Simulation summary

| Compound | Symmetry | Case | Theory | Remark | Substitution energy E_sub [eV] |
|---|---|---|---|---|---|
| As1 Na1 Zn1 | P4/nmm | Ga at the Zn position (GaZn), 1/8 substitution | SevenNet-l3i5 (machine-learned potential) | - | 0.20 |
| Ni1 Pd2 Pt1 Si2 | P-4m2 | Ag at the Pt position (AgPt), 1/4 substitution | PET-OMat-S (machine-learned potential) | - | 1.72 |
| ordered Hf0.5Ti0.5Se2 | - | La at the Hf position (LaHf) in a sheet, 1/6 substitution | DFT (PBEsol) | - | 0.51 |
| O1 Pt1 | P4_2/mmc | Au at the Pt position (AuPt), 1/16 substitution | SCAN | doubtful: it includes the strain energy of another functional's geometry | 0.68 |